First-principles data

## MoSe₂, two-dimensional (2D) nanosheet, in-plane strain: -0.5%, biaxial
RPBE results
IP: 5.2 eV